Simulation summary

Q: What does r²SCAN+rVV10 give for a ferroelectric Pca2_1 Hf0.5Zr0.5O2(001) film sandwiched between W(110) electrodes under short-circuit conditions (8 cation planes thick, ordered alloy, bcc W strained to fit the film, abrupt single-domain model, polarization counted from cubic fluorite, with Zr in place of all the outermost cations at its top interface, polarized away from the top interface, planes counted from the interface that the polarization points away from) (remark: not checked against measurements)?
A: The average Bader charge of the cations in cation plane 7 is 2.66 e and the average Bader charge of the cations in cation plane 8 is 2.29 e.